Simulation summary

Q: What does PW91 give for Cd2P2O7 (C2/m) (remark: doubtful: it includes the strain energy of another functional's geometry)?
A: The ΔH_f is -1.98 eV/atom.

Task: estimate the DFT (PBEsol) result for tetragonal Hf4CP4 (I4/mmm).
Answer: length of lattice vector a 4.554 Å, lattice constant c 20.23 Å, mass density 6.729 g/cm^3, mean distance to the closest neighbouring atom 2.426 Å, shortest Hf nearest-neighbour distance 2.277 Å and longest Hf–neighbour distance in the first coordination sphere 2.516 Å